rev-vdW-DF2 run on SrIr2B2 (Fddd), C_{B} center, sublattice concentration 1/12 finished: density of states within about 0.4 eV of the Fermi energy = 0.214 states/eV per atom
HISS run on RhPt2Zn (R-3m) finished: total magnetic moment per atom = 0.44 μB per atom
HISS run on FrLiMgTe2 (I-4m2), (100) facet, slab thickness = 6.9 Å (remark: doubtful: the cells may differ in a second way, such as a distortion that only some of them made, so their differences needn't come from the stated change) finished: calculated direct band gap = 2.243 eV
r²SCAN+D3(BJ) run on La6PtZn5 (C2/m), neutral Zn_{i} center, 36 atoms/cell finished: density of states within about 0.4 eV of the Fermi energy = 0.765 states/eV per atom
r2SCAN meta-GGA run on Sc2CrPt9 (P4/mmm), Mn substituting for Sc, 1 in 4 finished: density of states within about 0.4 eV of the Fermi energy = 0.810 states/eV per atom, DOS spin polarization near EF = 26.93 %, net spin magnetic moment per cell = 9.919 Bohr magnetons, largest on-site spin moment = 4.214 Bohr magnetons
r²SCAN+rVV10 run on RbScTl2I6 (R3), Mg_{Tl} center (site 1 of 2), sublattice concentration 1/6 finished: calculated largest gap near EF = 2.224 eV, calculated energy of the lowest unoccupied state relative to the highest occupied state = 0.000 eV
r²SCAN+rVV10 run on LaPd4Zn8 (C2/m), Ni_{Zn} center (14-fold site), sublattice concentration 1/16 finished: energy of substitution = 0.33 eV
r2SCAN meta-GGA run on Mg2ZrPt9 (P4/mmm), Ni_{Pt} center (site 1 of 4), sublattice concentration 1/18 finished: density of states within about 0.4 eV of the Fermi energy = 0.692 states/eV per atom
r2SCAN meta-GGA run on TaRu3Al2 (P4/mmm), Hf substituting for Ta, 1 in 4 finished: lattice parameter a = 3.077 Å, unit-cell edge length c = 9.032 Å, ⟨d⟩ from the doped site to its 8 NNs = 2.695 Å, volume change per atom = 0.555 %
SCAN run on Li4Ca2MgSi2N6 (C2/m), Bi_{Si} center, sublattice concentration 1/4 (remark: doubtful: it includes the strain energy of another functional's geometry) finished: energy of substitution = 8.15 eV
HSE06 hybrid DFT run on In3Ga3Al2P8 (Pm), neutral In_{Al} center (site 2 of 2), 32 atoms/cell finished: calculated largest gap near EF = 1.861 eV, calculated energy of the lowest unoccupied state relative to the highest occupied state = 1.861 eV
BEEF-vdW run on ZrTiCo2Ni12 (I4/mmm) finished: density of states within about 0.4 eV of the Fermi energy = 1.090 states/eV per atom, DOS spin polarization near EF = -57.67 %, largest on-site spin moment = 1.870 Bohr magnetons
vdW-DF2 run on Sb2AsS2 (C2/m), Ca substituting for Sb (3-fold site), 1 in 12 finished: energy of substitution = -2.30 eV
GGA-PBEsol run on K2HgGeSe4 (I-42m), I_{Se} center, sublattice concentration 1/16 finished: energy of substitution = 0.28 eV
GGA-PBEsol run on Sc3TiIr4 (P4/mmm), (110) facet, slab thickness = 6.6 Å (remark: doubtful) finished: density of states within about 0.2 eV of the Fermi energy = 0.643 states/eV per atom
HSE06 hybrid DFT run on Zr6C2O (Pnnm), (010) surface, 11.3 Å film finished: calculated E_gap = 0.00 eV
r2SCAN meta-GGA run on magnesium cyanamide (Pnma), (010) facet, slab thickness = 8.1 Å finished: electron affinity = 1.50 eV
DFT-LDA run on Ge2Si3C5 (Imm2), sheet, 2 layers (remark: doubtful) finished: cleavage energy Ecl = 0.32 J/m²
GGA-PBEsol run on YSc2S3 (P-3m1), (10-10) facet, slab thickness = 9.6 Å finished: work function Φ = 3.68 eV
r²SCAN0 run on In5GaAl3As9 (P1), pair in the close arrangement (remark: doubtful: it includes the strain energy of another functional's geometry) finished: E_int of the pair (< 0 for attraction) = -0.004 eV
BEEF-vdW run on ordered Mg0.75Cd0.25O (Pmn2_1), Cu_{Cd} center, sublattice concentration 1/4 finished: net spin magnetic moment per cell = 1 Bohr magnetons, largest on-site spin moment = 0.611 Bohr magnetons
HSE06 hybrid DFT run on thallium manganese chloride (Pnma), (001) facet, slab thickness = 7.2 Å finished: mean NN distance = 2.603 Å, film thickness t from the outermost nuclear positions = 5.956 Å, min. internuclear distance = 2.438 Å
HSE06+D3(BJ) run on Hf4TaSSe9 (P1), neutral V_{Se} center (site 5 of 9), 30 atoms per supercell, pure elements as reference (remark: doubtful: it includes the strain energy of another functional's geometry) finished: ΔEf = 3.43 eV
DFT-LDA run on NbV5IrAu (Pmm2) finished: calculated E_gap = 0.00 eV